First-principles data

| compound | symmetry | method | result |
|---|---|---|---|
| La2NiRuO6 | R-3, #148 | r²SCAN+U | nearest-neighbour bond length d(Ru–O) 2.00 angstrom; nearest-neighbour bond length d(Ni–O) 2.05 angstrom; nearest-neighbour bond length d(La–O) 2.39 angstrom |
| Rb2CuBrCl3 | Aea2, #41 | r²SCAN+U+rVV10 | nearest-neighbour bond length d(Cu–Cl) 2.26 angstrom; nearest-neighbour bond length d(Cu–Br) 2.53 angstrom; nearest-neighbour bond length d(Rb–Cl) 3.30 angstrom |
| Ca2CrTiO6 | P2_1/c, #14 | r²SCAN+U | nearest-neighbour bond length d(Cr–O) 1.88 angstrom; nearest-neighbour bond length d(Ti–O) 1.93 angstrom; nearest-neighbour bond length d(Ca–O) 2.34 angstrom |
| Cs2SbHCl6 | Cm | r²SCAN+rVV10 | nearest-neighbour bond length d(H–Cl) 1.50 angstrom; nearest-neighbour bond length d(Sb–Cl) 2.44 angstrom; nearest-neighbour bond length d(Cs–Cl) 3.60 angstrom |
| Ca6AgIn | I4/mmm, #139 | r2SCAN | nearest-neighbour bond length d(Ca–Ag) 3.26 angstrom; nearest-neighbour bond length d(Ca–In) 3.26 angstrom; closest Ca–Ca contact distance 3.58 angstrom |
| Rb3K3SrI8 | R-3m | r²SCAN+rVV10 | nearest-neighbour bond length d(Sr–I) 3.30 angstrom; nearest-neighbour bond length d(K–I) 3.50 angstrom; nearest-neighbour bond length d(Rb–I) 3.63 angstrom |
| Ca6In5Sn | Cmmm | r2SCAN | nearest-neighbour bond length d(Ca–In) 3.25 angstrom; nearest-neighbour bond length d(Ca–Sn) 3.29 angstrom |
| ZrV5P3 | P21/m | r2SCAN | nearest-neighbour bond length d(V–P) 2.36 angstrom; nearest-neighbour bond length d(Zr–P) 2.73 angstrom |